First-principles data

Formula	Case	Theory	Shortest bond from adsorbate Ru to surface Ru [Å]	Shortest C–Ru bond length between adsorbate and surface [Å]	r_max(Ru–C), adsorbate-internal bonds [Å]	Maximum C-C bond length within the adsorbate [Å]	Ru–H bond distance in the adsorbate [Å]	C–H bond distance in the adsorbate [Å]
Ru(cyclo[C(CHCH3)CHCHCHCHCH])(chd) adsorbed on Ru(10-11)	chd: 1,3-cyclohexadiene	rev-vdW-DF2	2.32	2.15	2.47	1.54	1.96	1.15